First-principles data

formula & space group & theory & calculated band gap E$_g$ [eV] \\
\hline
ScGa$_2$RhO$_6$ & R$\bar{3}$m & G0W0 with spin-orbit coupling & 2.96 \\
SrPbSe$_2$ & R$\bar{3}$m & r²SCAN+rVV10 & 1.85 \\